First-principles data

With MACE-MPA-0 (machine-learned potential), we obtain for rhombohedral CuAg in No. 166 (+1.5% uniaxial strain along [0001], other dimensions held) an E(ε) − E(0) of 1.718 meV per atom and a uniaxial normal stress (compression negative) of 2.348 GPa.
With PBEsol, we obtain for orthorhombic AlTi5 in No. 65 (-1.6% biaxial strain in the (001) plane) an E(ε) − E(0) of 4.015 meV per atom and an average in-plane normal stress (+ tensile, − compressive) of -2.423 GPa.
Calculations on trigonal GaSrSiH in No. 156 (-2.4% biaxial strain in the (10-10) plane) with MS2 yield an E(ε) − E(0) of 8.792 meV per atom and an average in-plane normal stress (+ tensile, − compressive) of -3.060 GPa.
With PET-OMat-S (machine-learned potential), we obtain for trigonal ordered Al0.25Ga0.75As0.25Sb0.75 in No. 156 (+1% biaxial strain in the (0001) plane) an E(ε) − E(0) of 1.828 meV per atom and an average in-plane normal stress (+ tensile, − compressive) of 1.024 GPa.